[r2SCAN meta-GGA] YSc2GaN4 (No. 139): volume = 12 Å³ per atom
[r2SCAN meta-GGA] Mg3Zn3As4 (No. 111): volume = 22 Å³ per atom
[vdW-DF-C09] In2TeSe (No. 160): volume = 33 Å³ per atom
[DFT (PBEsol)] Ca4BiAs (No. 107): volume = 29 Å³ per atom
[r2SCAN meta-GGA] SbAlAs2 (P3m1): volume = 27 Å³ per atom
[r2SCAN meta-GGA] Ba3ZrTi2O9 (No. 38), (001) biaxial strain, ε = +1%: volume = 14 Å³ per atom
[PET-MAD-S 1.6 (machine-learned potential)] Li2Zn3Te4 (No. 215), (111) biaxial strain, ε = -0.8%: volume = 26 Å³ per atom
[DFT-LDA] In2GaAlO6 (No. 8): volume = 11 Å³ per atom
[DFT (PBEsol)] Pb2NiSe2Te (P3m1): volume = 24 Å³ per atom
[DFT (PBE)] VTaSiN (No. 160), at a pressure of 1.5 GPa: volume = 13 Å³ per atom
[DFT (PBE)] VReIrPt (No. 25): volume = 14 Å³ per atom
[PET-OMat-S (machine-learned potential)] NbVN2 (No. 44): volume = 10 Å³ per atom